First-principles data

| formula | symmetry | case | functional | result |
|---|---|---|---|---|
| Sc10Sb3Te3 | P-62m | Cl substituting for Te, 1 in 6 | r2SCAN | lattice parameter a 8.488 Å; cell length c 5.809 Å; ⟨dNN⟩ (dopant site, 11-fold coordination) 3.184 Å; atomic volume change ΔΩ/Ω0 -0.466 % |
| Ti2Ni2Zn3 | R-3m | - | HSE06 | DOS within ~0.4 eV of EF 0.353 states/eV per atom |
| Mg2Pd4AuBi | R-3m | (11-20) surface, 6.8 Å film | HSE06 | calculated Eg 0.00 eV |
| SnGe | P63mc | (10-10) surface, 7.5 Å film, hydrogen-capped | HSE06 | IP 4.86 eV |
| Mg3La3Ir2Au | #189 | (10-10) surface plane, slab thickness = 6.5 Å | HISS | vacuum work function 2.69 eV |
| Nb3S | #5 | substitutional tantalum impurity at the niobium site (4-fold site), 1 out of 24 | r2SCAN | DOS within ~0.4 eV of EF 0.578 states/eV per atom |
| Ca3TaN3 | #63 | (001) surface plane, slab thickness = 12.7 Å | rSCAN | conduction band minimum below the vacuum level 2.88 eV |
| SrCa2O3 | #164 | - | LDA | frequency of the lowest Γ-point optical mode (negative values denote imaginary frequencies) 126.4 cm⁻¹ |